First-principles data

| crystal | space group | case | theory | electronic DOS in a window of about ±0.4 eV centered on the Fermi energy [states/eV per atom] |
|---|---|---|---|---|
| YIrO4 | P21/c | N substituting for O (site 1 of 4), 1 in 32 | HSE06 | 0.185 |
| Nb3Mo | P4/mmm | - | PBEsol | 1.095 |